r2SCAN + SOC run on hexagonal GaCa₃N₃ (space group P6₃/m) (remark: The undoped crystal's own electrons and holes change the coefficient by 10 μV/K or more up to 10¹⁸ per cm³ at 900 K, and the second set's often at heavier doping and lower temperature too. Those values hang on the gap, and on giving electrons and holes the same relaxation time. r2SCAN usually makes a gap too narrow. HSE06 gives these bands a gap of 1.86 eV) finished: intrinsic thermopower at 900 K = -554 μV/K